Calculated properties

Mo$_2$S$_2$SeTe in Pm, monoclinic, free-standing 2D crystal, 2 monolayers by r2SCAN+rVV10 (remark: doubtful) → ionization potential 4.48 eV